YScSbTe (R3m) by r²SCAN+rVV10 => resistivity times mean free path along worst axis 56.9 ×10⁻¹⁶ Ω m², spin polarisation of current -3 %
VRu3Si2 (P4/mmm) by DFT (r2SCAN) => resistivity times mean free path along worst axis 53.5 ×10⁻¹⁶ Ω m², spin polarisation of current 20 %
CaAu4Al8Si (P4mm) by DFT (r2SCAN) => resistivity times mean free path along worst axis 36.2 ×10⁻¹⁶ Ω m²
CaY2Ir2 (P4/mbm) by DFT (r2SCAN) => resistivity times mean free path along worst axis 33.2 ×10⁻¹⁶ Ω m²
Ca2RhIr3Sb4 (P-4m2) by DFT (r2SCAN) => resistivity times mean free path along worst axis 101 ×10⁻¹⁶ Ω m², spin polarisation of current 4 %
Ba2Pd6ZnIn (R-3) by DFT (r2SCAN) => resistivity times mean free path along worst axis 42.1 ×10⁻¹⁶ Ω m²
Zr2NbIn (P4/mmm) by DFT (r2SCAN) => resistivity times mean free path along worst axis 17.4 ×10⁻¹⁶ Ω m²
Ti6MnRu5 (Immm) by DFT (r2SCAN) => resistivity times mean free path along worst axis 19.4 ×10⁻¹⁶ Ω m²
Sn4SbAsSe2 (P2/m) by r²SCAN+rVV10 => resistivity times mean free path along worst axis 13.1 ×10⁻¹⁶ Ω m²
SrZn2Si2 (P4/nmm) by DFT (r2SCAN) => resistivity times mean free path along worst axis 119 ×10⁻¹⁶ Ω m²
BaAuGa (P-6m2) by DFT (r2SCAN) => resistivity times mean free path along worst axis 56.2 ×10⁻¹⁶ Ω m²
Sr2Cu2Ga (Immm) by DFT (r2SCAN) => resistivity times mean free path along worst axis 46.4 ×10⁻¹⁶ Ω m²